r2SCAN+rVV10 predicts that Ca on the Mg site in Mg3CdTe4 [P-43m, cubic] (alloy with an ordered atomic arrangement) has a Bader charge of the Ca atom (defect charge 0) of 1.46 e.